First-principles data

We ran LAK on Mo6SbS8 [R-3] (r2SCAN structure) and found that its ⟨vF⟩ is 1.90 ×10⁵ m/s. When Ta5As4 [I4/m] (crystal structure from r2SCAN) is calculated with LAK, the ⟨vF⟩ is 4.40 ×10⁵ m/s. When NiMg2La [Cmcm] (r2SCAN-optimized geometry with lattice parameters a < c < b) is calculated with r2SCAN + spin-orbit coupling, the ⟨vF⟩ is 3.99 ×10⁵ m/s. We ran HSE06 hybrid DFT on Sr5Al9 [R-3m] (r2SCAN structure) and found that its ⟨vF⟩ is 5.99 ×10⁵ m/s.